Simulation summary

Within r2SCAN, the V$_{Ga}$–F$_{N}$ pair in GaN (charge state -1) is found to have an average net Bader charge of 2 gallium atoms at a distance of 2.5 Å from the defect centre of 1.65 e, a Bader charge of one Ga atom 2.6 Å from the defect center of 1.65 e, an average net Bader charge of 3 nitrogen atoms at a distance of 2.7 Å from the defect centre of -1.58 e, an average net Bader charge of 2 gallium atoms at a distance of 3.3 Å from the defect centre of 1.61 e, an average net Bader charge of 2 nitrogen atoms at a distance of 3.7 Å from the defect centre of -1.62 e and an average net Bader charge of 2 gallium atoms at a distance of 3.8 Å from the defect centre of 1.62 e.

A surface Ga atom (bonded to 5 O; 4.4 Å below the adsorbate-free surface's top heavy atom) beside reacted SiMe3Cl (split into C3H9Si (on O) and Cl (on In)) on amorphous InGaZnO$_{4}$ surface at a coverage of 6.9 OH per nm² (at a coverage of 0.86/nm²) was studied in r²SCAN on r²SCAN+rVV10 geometries (remark: one small patch, and a learned potential made the glass; the surface is metastable, as it has a lower form; other products may be lower), where its net Bader charge of the gallium atom in the ground state equals 1.92 e and its Q$_{Bader}$ of Ga (final state, incl. core-hole charge) equals 2.30 e.